Q: What does PBE+D3(BJ) give for a sheet of Bi2Se3?
A: The IP is 5.95 eV.